Calculated properties

PdAuSn₈ (C222) / vdW-DF-cx (remark: doubtful: it includes the strain energy of another functional's geometry) / formation enthalpy -0.17 eV atom⁻¹